DFT results

wurtzite aluminum nitride (space group P63mc, #186), Sr(Al) center, charge 0, spin 1/2, about Cs symmetry, nucleus: Al with 4 N at 1.87 to 1.90 Å, 3.2 Å from the atom with the most spin, mean of 2 alike
functional: PBEsol on HSE06 geometries
²⁷Al CQ: 2.36 MHz
Voronoi spin population of the atom: 0.000 electrons